Simulation summary

second intermediate in the aqueous cleavage of the W-N bond of WO2(OH)-NHWO2OH (a cluster model of the oxidised surface of a nitride of W) by H3PO4, 3 further explicit waters, etchant at 1 mol/L, a path on which the metal first binds the new group; at this point: with the bond whole and a new group other than water on the metal by B3LYP-D4/C-PCM → internuclear distance of the scissile W–N bond to the leaving group 2.214 Å